First-principles data

perovskite-type SrTiO3, (111) film clamped to the lattice of LaNiO3, space group C2/m, pseudocubic axes a ≤ b ≤ c
functional: PBEsol on r2SCAN+rVV10 geometries
remark: not checked against measurements
site-averaged aa component of the O Born effective charge tensor: -3.25 e
mean Born effective charge Z*_bb of O: -3.28 e
average c-axis Born charge of oxygen: -3.28 e

perovskite LaAlO3, (110) film at 0% biaxial strain, space group R-3c, pseudocubic axes a ≤ b
functional: PBEsol on r2SCAN+rVV10 geometries
remark: not checked against measurements; its symmetry isn't settled
site-averaged aa component of the O Born effective charge tensor: -2.45 e
mean Born effective charge Z*_bb of O: -2.45 e
average c-axis Born charge of oxygen: -2.45 e

RP-phase Ba2TiO4, (001) film at +2% biaxial strain, space group Cmcm, the ideal Ruddlesden-Popper cell's axes a ≤ b
functional: PBEsol on r2SCAN+rVV10 geometries
remark: not checked against measurements
site-averaged aa component of the O Born effective charge tensor: -2.74 e
mean Born effective charge Z*_bb of O: -2.74 e
average c-axis Born charge of oxygen: -2.71 e

anatase TiO2:Ge (6 Ge_Ti per 8 f.u.), one SQS realization, zero-stress geometry, s.g. C2/m, axes in the parent anatase setting with a ≤ b
functional: PBEsol on r2SCAN+rVV10 geometries
remark: not checked against measurements
site-averaged aa component of the O Born effective charge tensor: -2.31 e
mean Born effective charge Z*_bb of O: -2.33 e
average c-axis Born charge of oxygen: -2.17 e

rutile-type TiO2–SiO2 superlattice with (001) interfaces, 1 and 3 cation planes in turn, stress-free, space group Cmmm, the ideal rutile cell's axes a ≤ b
functional: PBEsol on r2SCAN+rVV10 geometries
remark: not checked against measurements
site-averaged aa component of the O Born effective charge tensor: -2.18 e
mean Born effective charge Z*_bb of O: -2.18 e
average c-axis Born charge of oxygen: -2.43 e

a (001) superlattice of anatase TiO2 and SnO2, 3 and 1 cation planes in turn, stress-free, space group P-4m2, the ideal anatase cell's axes a ≤ b
functional: PBEsol on r2SCAN+rVV10 geometries
remark: not checked against measurements
site-averaged aa component of the O Born effective charge tensor: -2.93 e
mean Born effective charge Z*_bb of O: -2.93 e
average c-axis Born charge of oxygen: -2.62 e

anatase TiO2 with 1 Y for Ti and 1 interstitial H in 8 formula units, lowest arrangement found, stress-free, space group P1, the ideal anatase cell's axes a ≤ b
functional: PBEsol on r2SCAN+rVV10 geometries
remark: not checked against measurements
site-averaged aa component of the O Born effective charge tensor: -2.88 e
mean Born effective charge Z*_bb of O: -3.06 e
average c-axis Born charge of oxygen: -2.67 e
site-averaged aa component of the H Born effective charge tensor: 0.34 e
mean Born effective charge Z*_bb of H: 0.79 e
average c-axis Born charge of hydrogen: 0.39 e

Al-substituted rutile TiO2 (8-f.u. supercell, 2 Al_Ti, 1 oxygen vacancy), coherent epitaxial (101) film on IrO2, most stable of the arrangements tested, P1 structure, in the ideal rutile frame
functional: PBEsol on r2SCAN+rVV10 geometries
remark: not checked against measurements
site-averaged aa component of the O Born effective charge tensor: -2.58 e
mean Born effective charge Z*_bb of O: -2.50 e
average c-axis Born charge of oxygen: -3.02 e

perovskite-type SrTiO3, Cm phase, (110) film biaxially strained by -0.5%, pseudocubic setting with a ≤ b
functional: PBEsol on r2SCAN+rVV10 geometries
remark: not checked against measurements; its symmetry isn't settled
site-averaged aa component of the O Born effective charge tensor: -3.26 e
mean Born effective charge Z*_bb of O: -3.26 e
average c-axis Born charge of oxygen: -3.28 e

La/Sc co-doped CaTiO3 perovskite (2 La replacing Ca and 2 Sc replacing Ti per 8 f.u.), SQS, no configurational averaging, zero stress, space group: P1, pseudocubic axes: a ≤ b ≤ c
functional: PBEsol on r2SCAN+rVV10 geometries
remark: not checked against measurements
site-averaged aa component of the O Born effective charge tensor: -2.94 e
mean Born effective charge Z*_bb of O: -2.93 e
average c-axis Born charge of oxygen: -2.88 e

gadolinium-doped TiO2 anatase with interstitial hydrogen (1 Gd in place of Ti and 1 H_int in 8 formula units), most stable arrangement identified, P1 cell fully relaxed at 0 GPa, ideal anatase axis convention with a ≤ b
functional: PBEsol on r2SCAN+rVV10 geometries
remark: not checked against measurements
site-averaged aa component of the O Born effective charge tensor: -2.85 e
mean Born effective charge Z*_bb of O: -3.04 e
average c-axis Born charge of oxygen: -2.66 e
site-averaged aa component of the H Born effective charge tensor: 0.32 e
mean Born effective charge Z*_bb of H: 0.86 e
average c-axis Born charge of hydrogen: 0.38 e

rutile TiO2 with 2 Al for Ti and 1 O vacancy in 16 formula units, lowest arrangement found, (100) film at -2% biaxial strain, space group Cm, the ideal rutile cell's axes
functional: PBEsol on r2SCAN+rVV10 geometries
remark: not checked against measurements; the rutile cell can't hold a distortion that may lower it
site-averaged aa component of the O Born effective charge tensor: -2.78 e
mean Born effective charge Z*_bb of O: -2.63 e
average c-axis Born charge of oxygen: -3.43 e